At the HSE06 hybrid DFT level, Si on Ga's site with added H near the interface of Si3N4 on the polar faces of GaN (at a depth of 0.8 Å in GaN, measured from interface 1 between its Ga face (0001) and Si₃N₄) (remark: one site in one model) shows a total spin magnetic moment (q = 0) of 0.00 μ_B.

According to LAK on r²SCAN geometries, an O atom (bonded to 1 In and 2 Ga; 3.83 Å from the defect) (the higher in coupling of 2 such) at interstitial H (charge +1; as a hydroxyl; nearest metals Ga at 2.5 Å, In at 2.6 Å, In at 2.6 Å, In at 2.8 Å and Zn at 3.2 Å) in amorphous phase of In-Ga-Zn-O with 2:3:1 cation stoichiometry (remark: such values missed their lab check; a learned potential made the glass; includes a lasting rearrangement of the glass) has a nuclear quadrupole coupling constant C_Q of ¹⁷O of 5.07 MHz.

According to r²SCAN molecular dynamics, one impact of a neutral 50 eV Ar atom on clean monoclinic HfO₂(1̄11) surface (at 55° polar incidence onto a 0 K slab, trajectory passing 1.49 Å from O 0.6 Å below the top and 0.70 Å from Hf 0.9 Å below the top, depths measured from the host's highest atom, positive downward, negative above) (remark: one trajectory, not a mean) has a distance of the incident particle from the nearest target atom 25.9 fs into the simulation of 2.77 Å, a distance of the incident particle from the nearest target atom 30.1 fs into the simulation of 2.38 Å, a distance of the incident particle from the nearest target atom 43.5 fs into the simulation of 1.97 Å, a distance of the incident particle from the nearest target atom 48.8 fs into the simulation of 1.57 Å, a distance of the incident particle from the nearest target atom 55.7 fs into the simulation of 1.57 Å and a distance of the incident particle from the nearest target atom 84.2 fs into the simulation of 2.65 Å.

According to DD-r²SCAN, an antimony substitutional on nitrogen in aluminum nitride (AlN) (spin magnetic moments of 0 and 1 μB in charge states +6 and +5, respectively) (remark: one charge is never the lowest (negative U); an unsure charge correction; such barriers missed their lab check, and real ones can be far lower) has a hole capture barrier Eb (classical, CCD, initial charge state q = +5) of 0.01 eV and a Marcus barrier for valence-band hole capture by the +5 charge state of 0.01 eV.

According to transition-state theory with Eckart tunneling on PBE0-D3(BJ)//ωB97X-D3(BJ), the exchange reaction SiCl₂(CH₂CH₃)₂(g) + Zn(C₂H₅)₂(g) → SiCl(CH₂CH₃)₃(g) + Zn(C₂H₅)Cl(g) (remark: not checked against measurements) has a log10 of the high-pressure-limit rate constant (cm³ molecule⁻¹ s⁻¹) at 100 °C of -31.7, a log10 of the high-pressure-limit rate constant (cm³ molecule⁻¹ s⁻¹) at 200 °C of -28.4, a log10 of the high-pressure-limit rate constant (cm³ molecule⁻¹ s⁻¹) at 300 °C of -26.3 and a log10 of the high-pressure-limit rate constant (cm³ molecule⁻¹ s⁻¹) at 400 °C of -24.7.

At the harmonic transition-state theory on optB88-vdW//rev-vdW-DF2 level, SiH₃N(CH₃)₂* → SiH₂N(CH₃)₂* + H* on Co/Si-terminated CoSi(100) with 2.6 acac per nm² (1.56 nm² cell, acac: acetylacetonate) (remark: the same calculation in rev-vdW-DF2 missed its lab check on clean surfaces' barriers; any barrier to entering the layer is left out; may be too fast, as any rise to the separated fragments isn't counted) shows a log10(reaction probability per collision from the gas) at 300 °C, site blocking by the layer ignored of -3.7.

At the ωB97X-D3(BJ) level, gaseous Si(N(CH3)2)3(OCHO) shows a μ_tot of 2.03 D.

At the rev-vdW-DF2 level, Rh(PF3) adsorbed on Si-terminated MnP-type RhSi(011) (axes b < a < c) precovered with 12.6 Si per nm² (1.58 nm² cell) (remark: this method missed its lab check on clean surfaces; the search may have missed a lower arrangement of the layer) shows an E_form using solid Rh and HF, PH₃ and H₂ gases as references of -3.84 eV and an adsorption energy penalty vs. the clean surface (positive = weaker binding) of -1.28 eV.